First-principles data

adsorbed NbCl5 on the silicon-terminated (10-12) surface of NbSi2 already bearing 6.5 CH3 per square nanometer (1.53 nm² cell) was studied in r2SCAN+rVV10//rev-vdW-DF2 (remark: the same calculation in rev-vdW-DF2 missed its lab check on clean surfaces; the surface itself rearranges; includes a transfer of charge that depends on the cell, and is probably overstated; it may split as it lands; may include a further rebuilding of the surface; the clean surface was searched harder than the layer; it binds differently on the clean surface), where its change in adsorbate binding energy from the clean surface (positive = weakened, negative = strengthened) equals 1.55 eV. Ru(hfac)2(CO)2 adsorbed on Ru(0001) precovered with 23.9 B per nm² (1.59 nm² cell, hfac: hexafluoroacetylacetonate) was studied in RPBE//rev-vdW-DF2 (remark: the same calculation in rev-vdW-DF2 missed its lab check on clean surfaces; the search may have missed a lower arrangement of the layer; the clean surface was searched harder than the layer), where its change in adsorbate binding energy from the clean surface (positive = weakened, negative = strengthened) equals -0.44 eV. HCHO on Ir(111) with 2.9 preadsorbed CH2CHCH2 per nm² (1.03 nm² cell) was studied in rev-vdW-DF2 (remark: this method missed its lab check on clean surfaces; an adsorbed state may be short-lived), where its change in adsorbate binding energy from the clean surface (positive = weakened, negative = strengthened) equals 0.02 eV. Within RPBE//rev-vdW-DF2, atomic H adsorbed on Al/Ni-terminated NiAl(110) precovered with 3.0 (EtCp) per nm² (1.64 nm² cell) (remark: the same calculation in rev-vdW-DF2 missed its lab check on clean surfaces; the clean surface's cell may differ in width) is found to have a change in adsorbate binding energy from the clean surface (positive = weakened, negative = strengthened) of -0.05 eV. Within rev-vdW-DF2, Rh(CH2CHCH2)3 on Rh(111) with 5.7 preadsorbed NH per nm² (1.57 nm² cell) (remark: this method missed its lab check on clean surfaces; an adsorbed state may be short-lived; it may split as it lands; it binds differently on the clean surface) is found to have a change in adsorbate binding energy from the clean surface (positive = weakened, negative = strengthened) of 1.09 eV. Within RPBE//rev-vdW-DF2, the Si3H8/CoSi(100) adsorption system (Co/Si-terminated, precovered with 13.7 Si atoms nm⁻²) (1.17 nm² cell) (remark: the same calculation in rev-vdW-DF2 missed its lab check on clean surfaces; an adsorbate has partly split; an adsorbed state may be short-lived; it may split as it lands; it binds differently on the clean surface) is found to have a change in adsorbate binding energy from the clean surface (positive = weakened, negative = strengthened) of 2.40 eV. Within rev-vdW-DF2, adsorbed Si2Cl6 on the silicon-terminated (110) surface of Mo3Si already bearing 3.0 N(CH3)2 per square nanometer (1.35 nm² cell) (remark: this method missed its lab check on clean surfaces; it binds differently on the clean surface) is found to have a change in adsorbate binding energy from the clean surface (positive = weakened, negative = strengthened) of 0.20 eV. Mo(PhEt)2 adsorbed on Mo(110) precovered with 4.6 H per nm² (1.75 nm² cell, PhEt: ethylbenzene) was studied in rev-vdW-DF2 (remark: this method missed its lab check on clean surfaces), where its change in adsorbate binding energy from the clean surface (positive = weakened, negative = strengthened) equals 0.09 eV. Within rev-vdW-DF2, SiH3CH3 adsorbed on Si-terminated IrSi(011) (axes b < a < c) precovered with 7.6 Si per nm² (1.57 nm² cell) (remark: this method missed its lab check on clean surfaces; it may split as it lands) is found to have a change in adsorbate binding energy from the clean surface (positive = weakened, negative = strengthened) of -0.01 eV. Within RPBE//rev-vdW-DF2, Si2Cl6 adsorbed on Ni/Si-terminated NiSi(111) precovered with 1.9 dmap per nm² (1.54 nm² cell, dmap: 1-dimethylamino-2-propoxide) (remark: the same calculation in rev-vdW-DF2 missed its lab check on clean surfaces; the layer has a lower arrangement that the search missed; the clean surface's cell may differ in width) is found to have a change in adsorbate binding energy from the clean surface (positive = weakened, negative = strengthened) of 0.03 eV. Ni(cyclo[CCHCHCHCH]) adsorbed on Si-terminated NiSi2(111) precovered with 15.6 Ni per nm² (1.15 nm² cell) was studied in optB88-vdW//rev-vdW-DF2 (remark: the same calculation in rev-vdW-DF2 missed its lab check on clean surfaces; an adsorbed state may be short-lived; it binds differently on the clean surface), where its change in adsorbate binding energy from the clean surface (positive = weakened, negative = strengthened) equals 0.52 eV. Within optB88-vdW//rev-vdW-DF2, SiH3Cl adsorbed on Si-terminated MnP-type RhSi(011) (axes b < a < c) precovered with 4.4 CH2CHCH2 per nm² (1.58 nm² cell) (remark: the same calculation in rev-vdW-DF2 missed its lab check on clean surfaces; an adsorbed state may be short-lived; it binds differently on the clean surface) is found to have a change in adsorbate binding energy from the clean surface (positive = weakened, negative = strengthened) of 0.12 eV. Within r2SCAN+rVV10//rev-vdW-DF2, SiH2I2 adsorbed on Si-terminated CoSi2(111) precovered with 5.4 Co per nm² (1.12 nm² cell) (remark: the same calculation in rev-vdW-DF2 missed its lab check on clean surfaces; may include the slab's own magnetism; an adsorbed state may be short-lived; it may split as it lands; it binds differently on the clean surface) is found to have a change in adsorbate binding energy from the clean surface (positive = weakened, negative = strengthened) of -2.45 eV. AlI3 on Al-terminated Al3Ti(110) with 15.0 F atoms per nm² preadsorbed (1.4 nm² cell) was studied in RPBE//rev-vdW-DF2 (remark: the same calculation in rev-vdW-DF2 missed its lab check on clean surfaces; the surface itself rearranges; it may split as it lands; an adsorbed state may be short-lived; the layer has a lower arrangement that the search missed; may include a further rebuilding of the surface; it binds differently on the clean surface), where its change in adsorbate binding energy from the clean surface (positive = weakened, negative = strengthened) equals 0.79 eV. atomic H adsorbed on Al-terminated RuAl(100) precovered with 2.5 (EtCp) per nm² (1.61 nm² cell) was studied in RPBE//rev-vdW-DF2 (remark: the same calculation in rev-vdW-DF2 missed its lab check on clean surfaces; the layer rearranges into a higher form than its reference, and a lower one may exist; the search may have missed a lower arrangement of the layer; the clean surface was searched harder than the layer; the clean surface's cell may differ in width), where its change in adsorbate binding energy from the clean surface (positive = weakened, negative = strengthened) equals 0.80 eV. adsorbed HI on tetragonal WSi2(112) (Si termination, 4.8 Cl/nm² preadsorbed) (1.24 nm² cell) was studied in rev-vdW-DF2 (remark: this method missed its lab check on clean surfaces; an adsorbed state may be short-lived), where its change in adsorbate binding energy from the clean surface (positive = weakened, negative = strengthened) equals 0.16 eV. SiH3N(CH3)2 adsorbed on Ru/Si-terminated CsCl-type RuSi(110) precovered with 6.2 CO per nm² (0.97 nm² cell) was studied in optB88-vdW//rev-vdW-DF2 (remark: the same calculation in rev-vdW-DF2 missed its lab check on clean surfaces; the surface itself rearranges; an adsorbed state may be short-lived; it may split as it lands), where its change in adsorbate binding energy from the clean surface (positive = weakened, negative = strengthened) equals 0.56 eV. MoBr4 at Si-terminated MoSi2(112) (tetragonal polymorph) precovered by 6.5 CH3 per nm² (1.24 nm² cell) was studied in r2SCAN+rVV10//rev-vdW-DF2 (remark: the same calculation in rev-vdW-DF2 missed its lab check on clean surfaces; the surface itself rearranges; the layer rearranges into a higher form than its reference, and a lower one may exist; an adsorbed state may be short-lived; it may split as it lands; the layer has a lower arrangement that the search missed; may include a further rebuilding of the surface; it binds differently on the clean surface), where its change in adsorbate binding energy from the clean surface (positive = weakened, negative = strengthened) equals 2.89 eV. AlH3(N(CH3)3) adsorbed on Al/Sc-terminated Al3Sc(111) precovered with 2.5 Me-amd per nm² (2.03 nm² cell, Me-amd: N,N'-dimethylacetamidinate) was studied in RPBE//rev-vdW-DF2 (remark: the same calculation in rev-vdW-DF2 missed its lab check on clean surfaces; the layer rearranges into a higher form than its reference, and a lower one may exist; it may split as it lands; an adsorbed state may be short-lived; the clean surface's cell may differ in width), where its change in adsorbate binding energy from the clean surface (positive = weakened, negative = strengthened) equals 0.82 eV. Al(CH3)3 on Al/Ir-terminated IrAl(110) with 7.8 preadsorbed Cl atoms/nm² (1.02 nm² cell) was studied in rev-vdW-DF2 (remark: this method missed its lab check on clean surfaces; the layer rearranges into a higher form than its reference, and a lower one may exist; it may split as it lands; a bond is so stretched that an adsorbate may be little more than its pieces; an adsorbed state may be short-lived; it binds differently on the clean surface), where its change in adsorbate binding energy from the clean surface (positive = weakened, negative = strengthened) equals 0.94 eV. Within r2SCAN+rVV10//rev-vdW-DF2, adsorbed TaBr5 on the silicon-terminated (10-12) surface of TaSi2 already bearing 6.5 CH3 per square nanometer (1.53 nm² cell) (remark: the same calculation in rev-vdW-DF2 missed its lab check on clean surfaces; the surface itself rearranges; an adsorbed state may be short-lived; the clean surface was searched harder than the layer; it binds differently on the clean surface) is found to have a change in adsorbate binding energy from the clean surface (positive = weakened, negative = strengthened) of 1.29 eV. Within rev-vdW-DF2, CH3 adsorbed on Al-terminated θ-CuAl2(001) precovered with 3.3 dmap per nm² (1.83 nm² cell, dmap: 1-dimethylamino-2-propoxide) (remark: this method missed its lab check on clean surfaces; the clean surface's cell may differ in width) is found to have a change in adsorbate binding energy from the clean surface (positive = weakened, negative = strengthened) of 0.03 eV.